Q: What does r²SCAN give for magnesium superoxide (I4_1/a)?
A: The energy of formation is -0.8 eV/atom.

Task: estimate the r²SCAN result for PtUGe (R3m).
Answer: energy of formation -0.7 eV/atom